Q: What does HSE12 give for orthorhombic BCrW (Pnma)?
A: The DOS within ~0.4 eV of E_F is 0.389 states/eV per atom.

Task: estimate the r²SCAN+SOC result for a neutral zinc antisite on the silver site (Zn_Ag) (next to 9 Ag and 3 Au) in trigonal Ag7Au3Zn (P3) (pure-element reservoirs, 33-atom supercell) (remark: doubtful: it includes the strain energy of another functional's geometry).
Answer: ΔE_f -0.19 eV